compound  space group  case  functional  electron effective mass m* [m_e]
monoclinic Sn2GeSSe5  Cm  -  r2SCAN+D3(BJ)  0.36
tetragonal lead tetrafluoride  I4/mmm  two-dimensional crystal, 1-layer slab  PBE+D3(BJ)  1.06